Within r²SCAN+rVV10, K3Ce2AcS6 (C2/m) is found to have a K 3p electron count per atom (filled states) of 6.0, an occupied K 3p band center relative to the valence band maximum of -14.38 eV, a Ce 5d electron count per atom (filled states) of 1.7, a Ce 4f electron count per atom (filled states) of 1.2, an occupied Ce 4f band center relative to the valence band maximum of -0.25 eV and an Ac 6d electron count per atom (filled states) of 1.8. Cs2TlSb2Cl9 (P-3m1) was studied in r²SCAN+rVV10, where its Cs 5p electron count per atom (filled states) equals 6.0, its occupied Cs 5p band center relative to the valence band maximum equals -7.69 eV, its Tl 6s electron count per atom (filled states) equals 2.0, its occupied Tl 6s band center relative to the valence band maximum equals -4.95 eV, its Tl 6p electron count per atom (filled states) equals 0.5 and its Sb 5s electron count per atom (filled states) equals 1.9. Within r²SCAN, La2Ru3 (Fdd2) is found to have a La 5d electron count per atom (filled states) of 2.1, a La 5d-band center vs. E_F (occupied states) of -2.23 eV, a La 4f electron count per atom (filled states) of 0.2, a La 4f-band center vs. E_F (occupied states) of -1.67 eV, a Ru 4d electron count per atom (filled states) of 7.2 and a Ru 4d-band center vs. E_F (occupied states) of -2.49 eV. Hf4C2Bi (R-3m) was studied in r²SCAN, where its Bi 6p electron count per atom (filled states) equals 3.4 and its Bi 6p-band center vs. E_F (occupied states) equals -3.93 eV. Within r²SCAN+rVV10, C20H12F6O4 (P-1) is found to have a C 2p electron count per atom (filled states) of 2.6, an occupied C 2p band center relative to the valence band maximum of -5.02 eV, a H 1s electron count per atom (filled states) of 0.7, an occupied H 1s band center relative to the valence band maximum of -5.55 eV, an O 2p electron count per atom (filled states) of 4.4 and an occupied O 2p band center relative to the valence band maximum of -3.96 eV. Within r²SCAN, BaAc2NpN5 (Immm) is found to have a Ba 5p electron count per atom (filled states) of 5.9, an occupied Ba 5p band center relative to the valence band maximum of -13.09 eV, an Ac 6d electron count per atom (filled states) of 1.4, an occupied Ac 6d band center relative to the valence band maximum of -2.48 eV, an Ac 5f electron count per atom (filled states) of 0.4 and an occupied Ac 5f band center relative to the valence band maximum of -2.04 eV. C12H16Cl4N2O6Pd (P-1) was studied in r²SCAN+rVV10, where its C 2p electron count per atom (filled states) equals 2.4, its occupied C 2p band center relative to the valence band maximum equals -5.55 eV, its O 2p electron count per atom (filled states) equals 4.7, its occupied O 2p band center relative to the valence band maximum equals -4.49 eV, its Cl 3p electron count per atom (filled states) equals 5.5 and its occupied Cl 3p band center relative to the valence band maximum equals -1.99 eV. Within r²SCAN, Zr2Pt3 (Cmcm) is found to have a Zr 4d electron count per atom (filled states) of 2.9, a Zr 4d-band center vs. E_F (occupied states) of -3.09 eV, a Pt 5d electron count per atom (filled states) of 8.9 and a Pt 5d-band center vs. E_F (occupied states) of -3.64 eV. Within r²SCAN+rVV10, CuC2O2N2H10Cl2 (P-1) is found to have a C 2p electron count per atom (filled states) of 3.0, an occupied C 2p band center relative to the valence band maximum of -5.56 eV, an O 2p electron count per atom (filled states) of 4.1, an occupied O 2p band center relative to the valence band maximum of -4.35 eV, a Cl 3p electron count per atom (filled states) of 5.6 and an occupied Cl 3p band center relative to the valence band maximum of -1.95 eV. Within r²SCAN, Sc2MnCo5B2 (P4/mbm) is found to have a B 2p electron count per atom (filled states) of 2.8 and a B 2p-band center vs. E_F (occupied states) of -3.92 eV. C8H9BrO2 (Pnma) was studied in r²SCAN+rVV10, where its C 2p electron count per atom (filled states) equals 2.7, its occupied C 2p band center relative to the valence band maximum equals -5.39 eV, its H 1s electron count per atom (filled states) equals 0.6, its occupied H 1s band center relative to the valence band maximum equals -5.74 eV, its O 2p electron count per atom (filled states) equals 4.1 and its occupied O 2p band center relative to the valence band maximum equals -4.87 eV. Cs2WO4 (caesium tungstate) (C2/m) was studied in r²SCAN, where its Cs 5p electron count per atom (filled states) equals 5.9, its occupied Cs 5p band center relative to the valence band maximum equals -5.92 eV, its W 5d electron count per atom (filled states) equals 3.2, its occupied W 5d band center relative to the valence band maximum equals -2.76 eV, its O 2p electron count per atom (filled states) equals 4.9 and its occupied O 2p band center relative to the valence band maximum equals -1.29 eV.